Q: What does HSE06 give for Fr2CsK3Cl6 (C2/m)?
A: The calculated direct band gap is 5.914 eV.

Q: What does HSE06 give for Be₂Zn₂Se₃S (Cm)?
A: The calculated direct band gap is 3.576 eV.